First-principles data

Calculations on U₄ZrC₃ (R3̄m) with r²SCAN yield a ΔEf of -0.44 eV per atom.
With r²SCAN+U, we obtain for V₃Tc₂F₁₅ (Cc) a ΔEf of -2.81 eV per atom.